With DFT (PBEsol), we obtain for Li2IrGa (F-43m, No. 216) a cell length a of 5.921 Å, a ρ_calc of 8.824 g/cm3, an avg. NN distance rNN of 2.564 Å and a separation of the closest pair of atoms of 2.564 Å. With DFT (LDA), we obtain for tetragonal Fe2As (P4/nmm) (remark: doubtful: it includes the strain energy of another functional's geometry) a formation energy from the elements of -0.05 eV atom⁻¹. Calculations on SiCO4 (C2221, No. 20) with DFT (PBEsol) yield a CBM effective mass of 0.57 mₑ. Calculations on InGa5Al2P6Sb2 (Fmm2, No. 42) with SCAN yield a CBM effective mass of 0.13 mₑ. With r2SCAN+rVV10, we obtain for a sheet of In2TeSe (Cm) (1 layer) an electron affinity (EA) of 4.11 eV. Calculations on BaScO2F (P4/mmm, No. 123) with DFT (LDA) yield a B0 of 142 GPa. With r2SCAN+rVV10, we obtain for the (001) surface of YInN2 (I41/amd) (9.4 Å film) (remark: doubtful: it includes the strain energy of another functional's geometry) a surface formation energy of 1.40 J m⁻². Calculations on a neutral vacancy on the As sublattice (V_As) (site 1 of 3) in Al5PAs3Sb (R3m, No. 160) (simulation box of 70 atoms) with DFT (PBEsol) yield a calculated highest occupied to lowest unoccupied eigenvalue gap of 0.000 eV.